Simulation summary

* Fr2SnI4(100) (space group I4/mmm), 9.2 Å thick layer: r²SCAN+rVV10 (remark: doubtful: it includes the strain energy of another functional's geometry) specific surface energy 0.14 J/m²
* Ge2Si (space group P-3m1): LDA computed largest gap near EF 0.495 eV, computed gap between the highest occupied and lowest unoccupied levels 0.495 eV